Simulation summary

At the transition-state theory on HSE06-D3(BJ)//r²SCAN+rVV10 with a ωB97M-V cluster correction level, the reaction Br* + H* → HBr(g) (recombinative desorption) at two bonded surface atoms (Si-Br and Si-H) on H-terminated Si(110) except at the reaction site (cell cross-section 1.25 nm² parallel to the surface) (remark: r2SCAN+rVV10 missed its lab check on barriers; the products lie above the transition state; the saddle may be that of another motion) shows a log10[k(400 °C)/s⁻¹] of -8.8, a log10[k(600 °C)/s⁻¹] of -3.7, a log10[k(800 °C)/s⁻¹] of -0.5 and a log10[k(1000 °C)/s⁻¹] of 1.7. According to transition-state theory on ωB97M-V//r²SCAN+rVV10, the ligand transfer F* + Al(CH3)3 → CH3* + AlF(CH3)2, which hands CH3 to a top Al atom (originally bonded to 3 O and 3 F) on fluorinated α-Al2O3 (0001) surface with an F coverage of 15.3 nm⁻² (simulation cell with a 1.37 nm² cross-section parallel to the surface) (remark: r2SCAN+rVV10 missed its lab check on barriers; a surface atom is also pulled from its site; the products lie above the transition state) has a lg(k/s⁻¹) at 150 °C, reactant already adsorbed of -3.5, a lg(k/s⁻¹) at 250 °C, reactant already adsorbed of -0.3 and a lg(k/s⁻¹) at 350 °C, reactant already adsorbed of 1.8. According to transition-state theory on r²SCAN+rVV10, the reaction BH2* → BH* + H* (decomposition of an adsorbed fragment; the group's H moves to a surface Si atom that is two bonds from its site) at two neighbouring top atoms (Si-BH2 and bare Si) on 4H-SiC(0001) with H on all other sites (cell cross-section 0.98 nm² parallel to the surface) (remark: this method missed its lab check on barriers) has a log10[k(1100 °C)/s⁻¹] of 10.4, a log10[k(1350 °C)/s⁻¹] of 10.7 and a log10[k(1600 °C)/s⁻¹] of 10.9. At the transition-state theory on r²SCAN+rVV10 level, the reaction Si2H6(g) + H* → SiH3* + SiH4(g) (exchange with a surface group; the molecule's Si atom gives one of its own H atoms to the leaving group, and takes the surface's) at a surface Si atom on H-covered Si(001)-2×1, with one Ge atom just under the site (2.36 nm² cell) (remark: not checked against measurements) shows a common logarithm of the rate constant in s⁻¹ for the adsorbed reactant to cross the barrier at 800 °C of 4.0. According to transition-state theory on ωB97M-V//r²SCAN+rVV10, the etch step (*O)2(*S)SiF + HF(g) + HF(g) → (*O)(*S)SiF2 + *OH + HF(g) (HF breaking the Si-O back bond, with a second HF as the proton's relay; S in place of one of the site's O neighbours) on SiO2(101) (α-cristobalite) with a surface hydroxyl density of 4.9 nm⁻² in the form of single silanols (simulation cell with a 1.63 nm² cross-section parallel to the surface) (remark: r2SCAN+rVV10 missed its lab check on barriers; a higher saddle may lie on the way) has a lg(k/s⁻¹) at 25 °C, reactant already adsorbed of -16.0, a lg(k/s⁻¹) at 250 °C, reactant already adsorbed of -4.1 and a lg(k/s⁻¹) at 600 °C, reactant already adsorbed of 2.1. According to transition-state theory on r²SCAN+rVV10, the reaction Br* + H* → HBr (ligand's removal by adsorbed hydrogen; following HBr → Br* + H*) on clean (111) surface of Ir (cell cross-section 1.02 nm² parallel to the surface) (remark: not checked against measurements; the products lie above the transition state) has a log10[k(100 °C)/s⁻¹] of -7.1, a log10[k(200 °C)/s⁻¹] of -2.7, a log10[k(300 °C)/s⁻¹] of 0.2 and a log10[k(400 °C)/s⁻¹] of 2.2. According to transition-state theory on rev-vdW-DF2//r²SCAN+rVV10, the reaction O-H* + Si2Cl6 → O-Si(SiCl3)Cl2* + HCl (first ligand exchange; SiCl3 = trichlorosilyl) on OH-terminated β-Ga2O3(010) with 5.8 terminal OH/nm² plus 5.8 bridging OH/nm² (cell cross-section 1.37 nm² parallel to the surface) (remark: r2SCAN+rVV10 missed its lab check on barriers; a lower path may exist) has a common logarithm of the rate constant in s⁻¹ for the adsorbed reactant to cross the barrier at 400 °C of 11.9. At the transition-state theory on HSE06-D3(BJ)//r²SCAN+rVV10 with a ωB97M-V cluster correction level, the etch step (*Ge)3GeH + HF(g) + NH3(g) → (*Ge)3GeF + H2(g) + NH3(g) (HF replacing H, with NH3 as the proton's relay) on Ge(111) with a monolayer of H (one on each outermost Ge atom) (computational cell spanning 1.25 nm² in the surface plane) (remark: r2SCAN+rVV10 missed its lab check on barriers) shows a log10 of the rate constant in s⁻¹ for passage from the adsorbed state through the TS at 25 °C of -12.6, a log10 of the rate constant in s⁻¹ for passage from the adsorbed state through the TS at 250 °C of -2.2 and a log10 of the rate constant in s⁻¹ for passage from the adsorbed state through the TS at 600 °C of 3.3.